Relaxed structures from a DFT study of the reaction O-SnBr3* + H2O → O-SnBr2(OH)* + HBr (co-reactant's ligand exchange; following O-H* + SnBr4 → O-SnBr3* + HBr; the grafted Sn is bonded to one O and one OH of the surface) on hydroxylated bixbyite In2O3(111), with 3.4 bridging OH per nm²

They can include metastable forms and reference structures, such as a clean host or a free molecule. Learned potentials proposed many of the starting structures, and made any amorphous part.

A slab (Br3H11In48O78Sn), relaxed in r2SCAN+rVV10 with the first 49 atoms held:
141
Lattice="14.3236 0 0 -7.1618 12.4046 0 0 0 25" pbc="T T F"
H 4.276 0.312 6.001
H 11.913 3.546 6
H 5.291 8.563 6
H 0.086 6.326 6.257
H -1.729 9.163 6.256
H 1.632 9.319 6.257
O 4.125 0.157 6.938
O 12.12 3.493 6.937
O 5.232 8.755 6.94
O -0.043 6.332 7.211
O 1.694 9.202 7.211
O -1.659 9.272 7.21
O 3.449 5.996 7.622
O -3.697 6.417 7.621
O 0.241 12.394 7.621
O 8.838 3.029 7.812
O 5.363 3.233 7.812
O 7.277 6.14 7.812
O 10.528 0.131 7.859
O 2.008 3.218 7.858
O 8.942 9.053 7.859
In -1.904 5.331 8.169
In 3.492 8.091 8.17
In -1.595 11.385 8.169
In 3.666 1.933 8.328
In 7.031 1.986 8.265
In 10.812 2.209 8.328
In 9.084 5.096 8.264
In 5.364 5.319 8.264
In 7 8.26 8.328
In -0.003 8.269 8.389
In 1.7 5.216 8.525
In -3.497 8.32 8.525
In 1.79 11.269 8.525
In 0.347 2.245 8.673
In -5.394 10.978 8.673
In 5.04 11.583 8.672
O 1.87 0.644 8.817
O 12.826 1.298 8.816
O 6.782 10.46 8.818
O -0.257 4.351 9.133
O 3.517 10.007 9.134
O -3.268 10.448 9.133
O 5.279 0.783 9.196
O 11.002 4.181 9.196
O 5.197 7.437 9.195
O -1.653 7.294 9.305
O 1.667 7.327 9.305
O -0.021 10.185 9.306
O 7.323 2.228 10.337
O 5.449 4.94 10.327
O 8.726 5.188 10.34
O 3.475 2.354 10.52
O 7.452 8.206 10.522
O 10.544 1.83 10.552
O 1.941 4.889 10.684
O -3.9 8.275 10.692
O 1.957 11.651 10.711
O 0.299 2.03 10.837
O -5.554 11.14 10.836
O 5.258 11.649 10.843
In 12.554 1.352 11.147
In 2.055 0.872 11.166
In 5.386 1.311 11.187
In 10.501 4.033 11.213
In 5.568 7.071 11.209
In 6.891 10.18 11.162
In 0.004 4.148 11.308
In -3.579 10.334 11.315
In 3.576 10.333 11.315
In 7.159 4.119 11.364
In 0.265 10.48 11.441
In 8.765 1.184 11.529
In 3.811 4.23 11.464
In 1.782 6.932 11.455
In 8.907 6.979 11.469
In -2.061 7.387 11.461
O -0.29 6.259 11.771
O 1.868 9.039 11.785
O -1.589 9.537 11.789
O -1.923 3.39 11.932
O 5.186 9.041 11.941
O -3.264 12.391 11.952
O 6.853 0.054 12.083
O 10.839 5.915 12.135
O 3.76 6.431 12.122
O 5.594 3.042 12.384
O 8.882 3.253 12.387
O 7.001 6.017 12.371
O 12.695 0.95 13.276
O 1.639 0.994 13.294
O 7.211 10.466 13.271
O 0.277 3.968 13.478
O 3.307 4.087 13.462
O 9.033 7.478 13.467
O -3.878 10.182 13.467
O 3.588 10.678 13.492
O 9.049 0.726 13.642
O 1.486 7.002 13.797
O -1.859 7.622 13.79
O 0.37 10.266 13.906
In -0.338 6.044 13.961
In 2.099 9.096 13.955
In -1.792 9.676 13.972
In -1.657 3.084 14.101
In 5.382 9.427 14.114
In -3.735 12.341 14.119
In 7.11 0.08 14.204
In -7.138 12.376 14.215
In 3.492 6.071 14.331
In 10.654 6.347 14.338
In 10.963 0.213 14.363
In 7.276 6.291 14.449
In 1.877 2.938 14.481
In 8.934 2.967 14.472
In 5.185 3.199 14.453
In 8.753 9.294 14.475
O 3.788 8.155 14.739
O -1.993 5.076 14.78
O -1.855 11.61 14.782
O 7.005 2.135 14.883
O 10.885 2.321 14.909
O 8.944 5.047 14.884
O 5.456 5.251 14.88
O 3.662 1.845 15.026
O 6.914 8.287 15.012
O -5.449 11.412 15.347
O 0.01 1.945 15.375
O 5.583 11.369 15.358
O 2.165 4.803 15.681
O -4.081 8.139 15.68
H -0.174 1.916 16.327
H -5.548 11.445 16.313
O 3.289 12.204 16.451
H 2.269 4.809 16.637
H -4.177 8.044 16.632
H 10.261 0.655 16.859
Sn 5.085 11.428 17.284
Br 7.366 10.564 18.117
Br 3.771 9.561 18.234
Br 12.57 1.287 18.356

A slab (Br3H11In48O78Sn), relaxed in r2SCAN+rVV10 with the first 49 atoms held:
141
Lattice="14.3236 0 0 -7.1618 12.4046 0 0 0 25" pbc="T T F"
H 4.276 0.312 6.001
H 11.913 3.546 6
H 5.291 8.563 6
H 0.086 6.326 6.257
H -1.729 9.163 6.256
H 1.632 9.319 6.257
O 4.125 0.157 6.938
O 12.12 3.493 6.937
O 5.232 8.755 6.94
O -0.043 6.332 7.211
O 1.694 9.202 7.211
O -1.659 9.272 7.21
O 3.449 5.996 7.622
O -3.697 6.417 7.621
O 0.241 12.394 7.621
O 8.838 3.029 7.812
O 5.363 3.233 7.812
O 7.277 6.14 7.812
O 10.528 0.131 7.859
O 2.008 3.218 7.858
O 8.942 9.053 7.859
In -1.904 5.331 8.169
In 3.492 8.091 8.17
In -1.595 11.385 8.169
In 3.666 1.933 8.328
In 7.031 1.986 8.265
In 10.812 2.209 8.328
In 9.084 5.096 8.264
In 5.364 5.319 8.264
In 7 8.26 8.328
In -0.003 8.269 8.389
In 1.7 5.216 8.525
In -3.497 8.32 8.525
In 1.79 11.269 8.525
In 0.347 2.245 8.673
In -5.394 10.978 8.673
In 5.04 11.583 8.672
O 1.87 0.644 8.817
O 12.826 1.298 8.816
O 6.782 10.46 8.818
O -0.257 4.351 9.133
O 3.517 10.007 9.134
O -3.268 10.448 9.133
O 5.279 0.783 9.196
O 11.002 4.181 9.196
O 5.197 7.437 9.195
O -1.653 7.294 9.305
O 1.667 7.327 9.305
O -0.021 10.185 9.306
O 7.324 2.227 10.338
O 5.451 4.94 10.328
O 8.726 5.186 10.341
O 3.475 2.355 10.519
O 7.453 8.206 10.523
O 10.543 1.829 10.552
O 1.943 4.89 10.683
O -3.899 8.276 10.693
O 1.956 11.653 10.711
O 0.3 2.029 10.836
O -5.554 11.14 10.837
O 5.258 11.647 10.84
In 12.553 1.351 11.148
In 2.055 0.872 11.166
In 5.384 1.313 11.185
In 10.5 4.031 11.215
In 5.569 7.071 11.209
In 6.891 10.18 11.163
In 0.004 4.148 11.306
In -3.579 10.335 11.316
In 3.576 10.335 11.314
In 7.161 4.117 11.368
In 0.263 10.483 11.437
In 8.766 1.185 11.534
In 3.813 4.231 11.465
In 1.782 6.931 11.453
In 8.907 6.978 11.47
In -2.061 7.387 11.462
O -0.29 6.26 11.77
O 1.861 9.041 11.781
O -1.587 9.539 11.794
O -1.921 3.392 11.927
O 5.185 9.041 11.941
O -3.264 12.391 11.951
O 6.849 0.052 12.08
O 10.838 5.915 12.134
O 3.76 6.436 12.124
O 5.592 3.043 12.384
O 8.883 3.25 12.396
O 7.001 6.017 12.372
O 12.692 0.944 13.269
O 1.64 0.995 13.293
O 7.208 10.469 13.274
O 0.28 3.97 13.473
O 3.308 4.092 13.463
O 9.032 7.477 13.469
O -3.88 10.182 13.468
O 3.588 10.679 13.487
O 9.039 0.718 13.648
O 1.487 7.001 13.795
O -1.859 7.621 13.791
In 2.099 9.092 13.944
O 0.372 10.268 13.935
In -0.338 6.042 13.959
In -1.794 9.675 13.975
In -1.653 3.079 14.095
In 5.379 9.436 14.111
In -3.74 12.342 14.119
In 7.095 0.09 14.197
In -7.141 12.383 14.215
In 3.493 6.077 14.334
In 10.654 6.343 14.339
In 10.952 0.212 14.381
In 1.878 2.942 14.481
In 8.94 2.957 14.489
In 5.183 3.204 14.454
In 7.277 6.291 14.45
In 8.75 9.294 14.476
O 3.785 8.164 14.75
O -1.993 5.073 14.775
O -1.861 11.61 14.785
O 7 2.14 14.881
O 10.895 2.309 14.887
O 8.944 5.044 14.885
O 5.455 5.257 14.882
O 3.662 1.847 15.025
O 6.909 8.289 15.008
O 0.015 1.953 15.367
O -5.453 11.412 15.351
O 5.578 11.405 15.364
O 2.167 4.808 15.681
O -4.083 8.139 15.681
H -0.183 1.915 16.316
H -5.549 11.446 16.316
O 3.241 12.084 16.444
H 2.269 4.813 16.637
H -4.18 8.041 16.633
H 2.529 11.475 16.668
Sn 5.063 11.414 17.29
Br 7.321 10.488 18.103
Br 12.562 1.287 18.27
Br 3.719 9.595 18.35

A slab (Br3H11In48O78Sn), relaxed in r2SCAN+rVV10 with the first 49 atoms held:
141
Lattice="14.3236 0 0 -7.1618 12.4046 0 0 0 25" pbc="T T F"
H 4.276 0.312 6.001
H 11.913 3.546 6
H 5.291 8.563 6
H 0.086 6.326 6.257
H -1.729 9.163 6.256
H 1.632 9.319 6.257
O 4.125 0.157 6.938
O 12.12 3.493 6.937
O 5.232 8.755 6.94
O -0.043 6.332 7.211
O 1.694 9.202 7.21
O -1.659 9.272 7.21
O 3.449 5.996 7.622
O -3.696 6.416 7.621
O 0.241 12.394 7.621
O 8.838 3.029 7.812
O 5.363 3.233 7.812
O 7.277 6.14 7.812
O 10.528 0.13 7.859
O 2.008 3.218 7.858
O 8.942 9.052 7.859
In -1.904 5.331 8.169
In 3.492 8.091 8.17
In -1.595 11.385 8.169
In 3.666 1.933 8.328
In 7.031 1.986 8.265
In 10.812 2.209 8.328
In 9.084 5.096 8.264
In 5.364 5.319 8.264
In 7 8.26 8.328
In -0.003 8.269 8.389
In 1.7 5.216 8.525
In -3.497 8.32 8.525
In 1.79 11.269 8.525
In 0.347 2.245 8.673
In -5.394 10.978 8.673
In 5.04 11.583 8.672
O 1.87 0.644 8.817
O 12.826 1.298 8.816
O 6.782 10.46 8.818
O -0.257 4.351 9.133
O 3.517 10.007 9.134
O -3.268 10.448 9.133
O 5.279 0.783 9.196
O 11.002 4.181 9.196
O 5.198 7.437 9.195
O -1.653 7.294 9.305
O 1.667 7.327 9.305
O -0.021 10.185 9.306
O 7.324 2.228 10.337
O 5.449 4.939 10.327
O 8.726 5.188 10.339
O 3.475 2.354 10.52
O 7.452 8.206 10.522
O 10.544 1.83 10.552
O 1.941 4.889 10.684
O -3.9 8.275 10.692
O 1.957 11.651 10.711
O 0.299 2.03 10.837
O -5.554 11.14 10.836
O 5.258 11.649 10.843
In 12.553 1.353 11.146
In 2.055 0.872 11.166
In 5.385 1.311 11.187
In 10.501 4.034 11.213
In 5.567 7.071 11.208
In 6.891 10.18 11.162
In 0.004 4.148 11.308
In -3.578 10.334 11.314
In 3.576 10.333 11.315
In 7.159 4.119 11.364
In 0.266 10.48 11.442
In 8.765 1.184 11.528
In 3.812 4.23 11.465
In 1.783 6.932 11.455
In 8.906 6.98 11.469
In -2.061 7.387 11.46
O -0.29 6.259 11.771
O 1.868 9.038 11.784
O -1.589 9.537 11.788
O -1.923 3.391 11.932
O 5.186 9.041 11.941
O -3.264 12.391 11.951
O 6.853 0.055 12.082
O 10.839 5.916 12.135
O 3.76 6.431 12.122
O 5.594 3.042 12.383
O 8.882 3.253 12.387
O 7 6.018 12.371
O 1.639 0.994 13.294
O 12.695 0.95 13.276
O 7.211 10.466 13.271
O 0.276 3.968 13.478
O 3.307 4.087 13.462
O 9.033 7.478 13.466
O -3.877 10.182 13.466
O 3.589 10.679 13.491
O 9.048 0.726 13.641
O 1.486 7.002 13.798
O -1.859 7.622 13.789
O 0.37 10.266 13.903
In -0.338 6.044 13.96
In 2.1 9.096 13.955
In -1.792 9.676 13.97
In -1.657 3.084 14.101
In 5.382 9.428 14.114
In -3.735 12.341 14.118
In 7.11 0.081 14.203
In -7.138 12.376 14.214
In 3.492 6.072 14.332
In 10.654 6.347 14.338
In 10.963 0.213 14.363
In 7.276 6.292 14.449
In 1.877 2.938 14.481
In 8.933 2.968 14.472
In 5.185 3.199 14.453
In 8.752 9.294 14.474
O 3.788 8.155 14.738
O -1.993 5.076 14.779
O -1.854 11.61 14.782
O 7.005 2.135 14.883
O 10.885 2.321 14.908
O 8.944 5.048 14.884
O 5.456 5.252 14.88
O 3.662 1.845 15.026
O 6.915 8.287 15.013
O -5.449 11.411 15.346
O 0.012 1.945 15.376
O 5.585 11.37 15.357
O 2.168 4.803 15.681
O -4.081 8.138 15.679
H -0.17 1.916 16.328
H -5.548 11.446 16.312
O 3.285 12.193 16.447
H 2.269 4.812 16.637
H -4.174 8.043 16.632
H 10.246 0.638 16.864
Sn 5.084 11.425 17.282
Br 7.368 10.572 18.117
Br 3.777 9.549 18.225
Br 12.553 1.287 18.353

A slab (Br3H13In48O79Sn), relaxed in r2SCAN+rVV10 with the first 49 atoms held:
144
Lattice="14.3236 0 0 -7.1618 12.4046 0 0 0 27.5" pbc="T T F"
H 4.276 0.312 6.001
H 11.913 3.546 6
H 5.291 8.563 6
H 0.086 6.326 6.257
H -1.729 9.163 6.256
H 1.632 9.319 6.257
O 4.125 0.157 6.938
O 12.12 3.493 6.937
O 5.232 8.755 6.94
O -0.043 6.332 7.211
O 1.694 9.202 7.21
O -1.659 9.272 7.21
O 3.449 5.996 7.621
O -3.697 6.417 7.621
O 0.241 12.394 7.621
O 8.838 3.029 7.812
O 5.363 3.233 7.812
O 7.277 6.14 7.812
O 10.528 0.131 7.859
O 2.008 3.218 7.858
O 8.942 9.053 7.859
In -1.904 5.331 8.169
In 3.492 8.091 8.17
In -1.595 11.385 8.169
In 3.666 1.933 8.328
In 7.031 1.986 8.265
In 10.812 2.209 8.328
In 9.084 5.096 8.264
In 5.364 5.319 8.264
In 7 8.26 8.328
In -0.003 8.269 8.389
In 1.7 5.216 8.525
In -3.497 8.32 8.525
In 1.79 11.269 8.525
In 0.347 2.245 8.673
In -5.394 10.978 8.673
In 5.04 11.583 8.672
O 1.87 0.644 8.817
O 12.826 1.298 8.816
O 6.782 10.46 8.818
O -0.257 4.351 9.133
O 3.517 10.007 9.134
O -3.268 10.448 9.133
O 5.279 0.783 9.196
O 11.002 4.181 9.196
O 5.197 7.437 9.195
O -1.653 7.294 9.305
O 1.667 7.327 9.305
O -0.021 10.185 9.306
O 7.327 2.222 10.337
O 5.453 4.942 10.324
O 8.725 5.188 10.338
O 3.479 2.351 10.518
O 7.449 8.208 10.525
O 10.543 1.83 10.555
O 1.945 4.886 10.682
O -3.907 8.27 10.687
O 1.955 11.649 10.714
O 0.302 2.031 10.837
O -5.56 11.142 10.838
O 5.254 11.65 10.846
In 12.555 1.359 11.135
In 2.061 0.873 11.162
In 5.401 1.296 11.196
In 10.5 4.034 11.211
In 5.569 7.07 11.208
In 6.888 10.182 11.164
In 0.007 4.15 11.306
In -3.586 10.33 11.31
In 3.573 10.329 11.311
In 7.16 4.116 11.36
In 1.788 6.928 11.45
In 8.761 1.18 11.54
In 3.817 4.224 11.461
In 8.904 6.978 11.468
In -2.063 7.388 11.456
In 0.262 10.485 11.461
O -0.289 6.261 11.768
O 1.884 9.03 11.773
O -1.602 9.536 11.775
O -1.921 3.395 11.931
O 5.185 9.041 11.944
O -3.263 12.385 11.945
O 6.866 0.063 12.129
O 10.838 5.916 12.135
O 3.765 6.427 12.122
O 5.592 3.044 12.374
O 8.885 3.26 12.388
O 7.001 6.015 12.37
O 1.651 0.995 13.293
O 12.714 0.965 13.264
O 7.196 10.473 13.281
O 0.284 3.971 13.477
O 3.314 4.086 13.46
O 9.028 7.477 13.467
O -3.895 10.181 13.459
O 3.589 10.676 13.504
O 9.081 0.744 13.64
O 1.492 6.989 13.794
O -1.865 7.623 13.785
O 0.361 10.232 13.832
In 2.092 9.08 13.943
In -0.339 6.051 13.955
In -1.8 9.678 13.958
In -1.646 3.098 14.097
In 5.376 9.423 14.114
In -3.722 12.341 14.112
In -7.126 12.384 14.21
In 7.158 0.048 14.292
In 10.989 0.223 14.317
In 3.498 6.068 14.329
In 10.655 6.349 14.335
In 5.198 3.199 14.445
In 7.279 6.289 14.447
In 1.889 2.94 14.479
In 8.938 2.97 14.468
In 8.748 9.293 14.472
O 3.782 8.155 14.743
O -1.988 5.082 14.784
O -1.866 11.596 14.782
O 7.012 2.159 14.888
O 10.905 2.333 14.933
O 8.952 5.05 14.89
O 5.459 5.256 14.883
O 3.672 1.846 15.03
O 6.91 8.288 15.012
O 0.022 1.949 15.373
O -5.458 11.411 15.359
O 5.564 11.415 15.364
O 2.175 4.8 15.686
O -4.088 8.14 15.682
H -0.148 1.925 16.327
H -5.54 11.446 16.324
O 0.77 11.934 16.372
O 10.524 0.091 16.521
H 2.297 4.796 16.64
H -4.188 8.038 16.633
H 1.725 12.134 16.559
H 10.63 1.051 16.652
H 0.245 12.383 17.043
Sn 5.108 11.501 17.293
Br 3.565 9.753 18.124
Br 7.276 10.411 18.113
Br 12.779 1.303 18.413

A slab (Br3H13In48O79Sn), relaxed in r2SCAN+rVV10 with the first 49 atoms held:
144
Lattice="14.3236 0 0 -7.1618 12.4046 0 0 0 27.5" pbc="T T F"
H 4.276 0.312 6.001
H 11.913 3.546 6
H 5.291 8.563 6
H 0.086 6.326 6.257
H -1.729 9.163 6.256
H 1.632 9.319 6.257
O 4.125 0.157 6.938
O 12.12 3.493 6.937
O 5.232 8.755 6.94
O -0.043 6.332 7.211
O 1.694 9.202 7.21
O -1.659 9.272 7.21
O 3.449 5.996 7.621
O -3.697 6.417 7.621
O 0.241 12.394 7.621
O 8.838 3.029 7.812
O 5.363 3.233 7.812
O 7.277 6.14 7.812
O 10.528 0.131 7.859
O 2.008 3.218 7.858
O 8.942 9.053 7.859
In -1.904 5.331 8.169
In 3.492 8.091 8.17
In -1.595 11.385 8.169
In 3.666 1.933 8.328
In 7.031 1.986 8.265
In 10.812 2.209 8.328
In 9.084 5.096 8.264
In 5.364 5.319 8.264
In 7 8.26 8.328
In -0.003 8.269 8.389
In 1.7 5.216 8.525
In -3.497 8.32 8.525
In 1.79 11.269 8.525
In 0.347 2.245 8.673
In -5.394 10.978 8.673
In 5.04 11.583 8.672
O 1.87 0.644 8.817
O 12.826 1.298 8.816
O 6.782 10.46 8.818
O -0.257 4.351 9.133
O 3.517 10.007 9.134
O -3.268 10.448 9.133
O 5.279 0.783 9.196
O 11.002 4.181 9.196
O 5.197 7.437 9.195
O -1.653 7.294 9.305
O 1.667 7.327 9.305
O -0.021 10.185 9.306
O 7.329 2.226 10.341
O 5.453 4.944 10.326
O 8.726 5.18 10.343
O 3.471 2.354 10.516
O 7.453 8.203 10.522
O 10.542 1.831 10.56
O 1.944 4.893 10.682
O -3.9 8.271 10.691
O 1.956 11.655 10.715
O 0.303 2.032 10.834
O -5.555 11.139 10.836
O 5.258 11.646 10.838
In 12.558 1.35 11.139
In 2.056 0.871 11.165
In 5.386 1.311 11.186
In 10.494 4.025 11.218
In 5.569 7.067 11.208
In 6.89 10.177 11.161
In 0.009 4.152 11.301
In -3.579 10.333 11.313
In 3.576 10.332 11.312
In 7.161 4.114 11.373
In 0.264 10.481 11.441
In 8.764 1.187 11.548
In 3.813 4.231 11.461
In 1.785 6.935 11.456
In 8.907 6.975 11.469
In -2.062 7.384 11.46
O -0.287 6.261 11.772
O 1.866 9.041 11.785
O -1.59 9.536 11.788
O -1.915 3.392 11.919
O 5.186 9.037 11.939
O -3.262 12.389 11.951
O 6.853 0.054 12.085
O 10.839 5.91 12.135
O 3.761 6.433 12.126
O 5.576 3.051 12.368
O 8.88 3.252 12.418
O 7.001 6.015 12.374
O 12.711 0.936 13.257
O 1.637 0.988 13.288
O 7.205 10.459 13.274
O 0.287 3.974 13.471
O 3.3 4.09 13.461
O 9.033 7.47 13.469
O -3.886 10.178 13.46
O 3.591 10.682 13.48
O 9.041 0.738 13.675
O 1.487 7.009 13.801
O -1.863 7.617 13.786
O 0.363 10.266 13.905
In -0.336 6.051 13.961
In 2.099 9.106 13.957
In -1.801 9.669 13.97
In -1.627 3.086 14.073
In 5.38 9.426 14.111
In -3.741 12.337 14.117
In 7.091 0.074 14.205
In -7.136 12.369 14.213
In 3.491 6.078 14.334
In 10.652 6.334 14.335
In 10.971 0.215 14.351
In 5.16 3.2 14.44
In 1.876 2.936 14.482
In 8.896 2.941 14.526
In 7.277 6.287 14.451
In 8.751 9.288 14.473
O 6.94 2.118 14.84
O -1.986 5.074 14.784
O 3.784 8.165 14.751
O -1.87 11.594 14.79
O 10.942 2.325 14.881
O 8.942 5.044 14.911
O 5.452 5.252 14.888
O 3.645 1.841 15.03
O 6.912 8.285 15.016
O -5.454 11.402 15.346
O 0.023 1.941 15.371
O 5.572 11.382 15.367
O 2.165 4.807 15.682
O -4.077 8.137 15.676
H -0.166 1.92 16.32
H -5.56 11.448 16.311
O 3.234 12.069 16.392
H 10.241 2.525 16.577
H 2.267 4.817 16.638
H -4.152 8.062 16.632
O 9.297 2.42 16.838
H 9.921 0.355 16.878
Sn 5.044 11.45 17.284
H 9.082 3.117 17.466
Br 7.359 10.707 18.15
Br 12.447 1.362 18.283
Br 3.82 9.612 18.406

A slab (Br3H13In48O79Sn), relaxed in r2SCAN+rVV10 with the first 49 atoms held:
144
Lattice="14.3236 0 0 -7.1618 12.4046 0 0 0 27.5" pbc="T T F"
H 4.276 0.312 6.001
H 11.913 3.546 6
H 5.291 8.563 6
H 0.086 6.326 6.257
H -1.729 9.163 6.256
H 1.632 9.319 6.257
O 4.125 0.157 6.938
O 12.12 3.493 6.937
O 5.232 8.755 6.94
O -0.043 6.332 7.211
O 1.694 9.202 7.21
O -1.659 9.272 7.21
O 3.449 5.996 7.621
O -3.697 6.417 7.621
O 0.241 12.394 7.621
O 8.838 3.029 7.812
O 5.363 3.233 7.812
O 7.277 6.14 7.812
O 10.528 0.131 7.859
O 2.008 3.218 7.858
O 8.942 9.053 7.859
In -1.904 5.331 8.169
In 3.492 8.091 8.17
In -1.595 11.385 8.169
In 3.666 1.933 8.328
In 7.031 1.986 8.265
In 10.812 2.209 8.328
In 9.084 5.096 8.264
In 5.364 5.319 8.264
In 7 8.26 8.328
In -0.003 8.269 8.389
In 1.7 5.216 8.525
In -3.497 8.32 8.525
In 1.79 11.269 8.525
In 0.347 2.245 8.673
In -5.394 10.978 8.673
In 5.04 11.583 8.672
O 1.87 0.644 8.817
O 12.826 1.298 8.816
O 6.782 10.46 8.818
O -0.257 4.351 9.133
O 3.517 10.007 9.134
O -3.268 10.448 9.133
O 5.279 0.783 9.196
O 11.002 4.181 9.196
O 5.197 7.437 9.195
O -1.653 7.294 9.305
O 1.667 7.327 9.305
O -0.021 10.185 9.306
O 7.33 2.226 10.344
O 5.458 4.941 10.328
O 8.725 5.177 10.345
O 3.474 2.355 10.515
O 7.452 8.205 10.523
O 10.54 1.83 10.56
O 1.946 4.892 10.68
O -3.9 8.275 10.691
O 1.956 11.657 10.718
O 0.307 2.033 10.831
O -5.557 11.139 10.839
O 5.255 11.644 10.837
In 12.559 1.353 11.133
In 2.057 0.872 11.163
In 5.385 1.315 11.182
In 10.491 4.022 11.224
In 5.571 7.067 11.207
In 6.888 10.179 11.164
In 0.009 4.152 11.299
In -3.579 10.334 11.315
In 3.575 10.334 11.311
In 7.167 4.112 11.386
In 0.262 10.482 11.433
In 3.816 4.232 11.46
In 1.784 6.931 11.452
In 8.907 6.975 11.468
In -2.063 7.385 11.46
In 8.766 1.191 11.558
O -0.287 6.264 11.767
O 1.862 9.042 11.782
O -1.588 9.539 11.793
O -1.913 3.396 11.91
O 5.183 9.038 11.942
O -3.261 12.391 11.95
O 6.846 0.048 12.076
O 10.836 5.913 12.131
O 3.76 6.435 12.125
O 5.582 3.046 12.375
O 8.881 3.245 12.44
O 7 6.019 12.374
O 12.727 0.93 13.235
O 1.645 0.991 13.287
O 7.197 10.462 13.282
O 0.29 3.975 13.466
O 3.303 4.089 13.459
O 9.03 7.484 13.463
O -3.886 10.185 13.464
O 3.592 10.676 13.493
O 9.028 0.714 13.676
O 1.488 7 13.795
O -1.864 7.62 13.784
In 2.093 9.089 13.943
O 0.365 10.261 13.938
In -0.34 6.049 13.956
In -1.802 9.67 13.975
In -1.628 3.086 14.069
In 5.377 9.427 14.113
In -3.742 12.341 14.118
In 7.076 0.082 14.187
In -7.133 12.379 14.207
In 10.974 0.223 14.332
In 3.493 6.075 14.332
In 10.649 6.339 14.334
In 5.161 3.201 14.443
In 1.876 2.939 14.481
In 7.277 6.291 14.452
In 8.75 9.292 14.474
In 8.95 2.956 14.575
O 10.951 2.297 14.831
O -1.987 5.076 14.77
O 3.78 8.164 14.753
O -1.871 11.597 14.796
O 6.935 2.113 14.877
O 8.946 5.061 14.883
O 5.451 5.255 14.88
O 3.644 1.842 15.036
O 6.908 8.291 15.021
O 0.029 1.948 15.364
O -5.46 11.405 15.354
O 5.557 11.439 15.372
O 2.17 4.809 15.682
O -4.075 8.147 15.676
H -0.17 1.935 16.313
H -5.556 11.455 16.318
O 3.195 12.211 16.461
H 2.275 4.816 16.637
H -4.178 8.041 16.627
H 2.561 11.497 16.607
H 8.008 1.976 16.837
O 8.911 2.325 16.8
H 9.519 1.565 16.879
Sn 5.058 11.52 17.291
Br 7.306 10.661 18.176
Br 12.468 1.41 18.26
Br 3.705 9.663 18.269

A slab (Br3H13In48O79Sn), relaxed in r2SCAN+rVV10 with the first 49 atoms held:
144
Lattice="14.3236 0 0 -7.1618 12.4046 0 0 0 27.5" pbc="T T F"
H 4.276 0.312 6.001
H 11.913 3.546 6
H 5.291 8.563 6
H 0.086 6.326 6.257
H -1.729 9.163 6.256
H 1.632 9.319 6.257
O 4.125 0.157 6.938
O 12.12 3.493 6.937
O 5.232 8.755 6.94
O -0.043 6.332 7.211
O 1.694 9.202 7.21
O -1.659 9.272 7.21
O 3.449 5.996 7.622
O -3.696 6.416 7.621
O 0.241 12.394 7.621
O 8.838 3.029 7.812
O 5.363 3.233 7.812
O 7.277 6.14 7.812
O 10.528 0.13 7.859
O 2.008 3.218 7.858
O 8.942 9.052 7.859
In -1.904 5.331 8.169
In 3.492 8.091 8.17
In -1.595 11.385 8.169
In 3.666 1.933 8.328
In 7.031 1.986 8.265
In 10.812 2.209 8.328
In 9.084 5.096 8.264
In 5.364 5.319 8.264
In 7 8.26 8.328
In -0.003 8.269 8.389
In 1.7 5.216 8.525
In -3.497 8.32 8.525
In 1.79 11.269 8.525
In 0.347 2.245 8.673
In -5.394 10.978 8.673
In 5.04 11.583 8.672
O 1.87 0.644 8.817
O 12.826 1.298 8.816
O 6.782 10.46 8.818
O -0.257 4.351 9.133
O 3.517 10.007 9.134
O -3.268 10.448 9.133
O 5.279 0.783 9.196
O 11.002 4.181 9.196
O 5.198 7.437 9.195
O -1.653 7.294 9.305
O 1.667 7.327 9.305
O -0.021 10.185 9.306
O 7.328 2.217 10.339
O 5.453 4.943 10.323
O 8.724 5.187 10.336
O 3.477 2.348 10.517
O 7.45 8.208 10.524
O 10.542 1.828 10.556
O 1.945 4.886 10.681
O -3.905 8.271 10.687
O 1.953 11.651 10.715
O 0.302 2.03 10.837
O -5.559 11.142 10.837
O 5.255 11.65 10.846
In 12.555 1.359 11.135
In 2.062 0.872 11.162
In 5.402 1.294 11.197
In 10.499 4.032 11.21
In 5.569 7.069 11.207
In 6.888 10.181 11.162
In 0.008 4.149 11.305
In -3.586 10.331 11.309
In 3.573 10.331 11.31
In 7.16 4.114 11.359
In 1.788 6.928 11.449
In 8.76 1.179 11.549
In 3.817 4.224 11.458
In 8.904 6.976 11.466
In -2.063 7.386 11.455
In 0.262 10.489 11.461
O -0.288 6.26 11.767
O 1.878 9.033 11.774
O -1.599 9.536 11.774
O -1.92 3.395 11.93
O 5.184 9.041 11.941
O -3.261 12.384 11.947
O 6.865 0.06 12.141
O 10.838 5.914 12.133
O 3.763 6.429 12.12
O 5.584 3.048 12.365
O 8.886 3.261 12.386
O 7.002 6.014 12.368
O 1.651 0.99 13.293
O 12.714 0.963 13.265
O 7.2 10.471 13.278
O 0.284 3.97 13.476
O 3.31 4.087 13.457
O 9.03 7.478 13.464
O -3.894 10.181 13.459
O 3.59 10.677 13.501
O 9.078 0.743 13.649
O 1.492 6.988 13.794
O -1.867 7.62 13.782
In 2.095 9.08 13.94
O 0.358 10.223 13.867
In -0.339 6.049 13.952
In -1.8 9.675 13.951
In -1.645 3.098 14.095
In 5.377 9.421 14.109
In -3.719 12.338 14.115
In -7.125 12.381 14.209
In 7.15 0.065 14.312
In 10.989 0.226 14.318
In 3.496 6.067 14.327
In 10.655 6.349 14.333
In 5.194 3.203 14.439
In 7.278 6.288 14.445
In 1.888 2.937 14.477
In 8.94 2.975 14.469
In 8.749 9.292 14.471
O 3.783 8.155 14.742
O 7.01 2.176 14.849
O -1.986 5.083 14.784
O -1.864 11.585 14.795
O 10.906 2.337 14.927
O 8.953 5.055 14.89
O 5.456 5.259 14.879
O 3.671 1.845 15.023
O 6.91 8.286 15.009
O 0.024 1.946 15.372
O -5.459 11.407 15.362
O 5.569 11.403 15.36
O 2.175 4.797 15.687
O -4.086 8.14 15.684
H -0.142 1.921 16.327
H -5.533 11.441 16.328
O 0.79 12.037 16.387
O 10.545 0.086 16.519
H 2.313 4.782 16.639
H -4.207 8.025 16.631
H 1.763 12.107 16.567
H 10.632 1.042 16.684
H 0.446 11.272 16.856
Sn 5.108 11.472 17.286
Br 3.506 9.741 18.076
Br 7.236 10.322 18.107
Br 12.812 1.251 18.432
